- CaMn2F6 (I4/mmm, No. 139): r²SCAN+U formation energy -3.36 eV/atom
- NbSeS (P-3m1, No. 164): r²SCAN+D4 formation energy -1.12 eV/atom
- Y3In5O12 (Ia-3d, No. 230): HSE06 formation energy -2.31 eV/atom
- hexagonal YGaO3 (P63cm, No. 185): r²SCAN+rVV10 formation energy -3.04 eV/atom
- V3CrIr4 (Cmmm, No. 65): r²SCAN formation energy -0.50 eV/atom
- NaPb3Te4 (Cmmm, No. 65): r²SCAN+rVV10 formation energy -0.53 eV/atom
- KPt5 (P6/mmm): r²SCAN formation energy -0.13 eV/atom
- Rb2Ga2Sb2O7 (P-3m1, No. 164): r²SCAN formation energy -1.85 eV/atom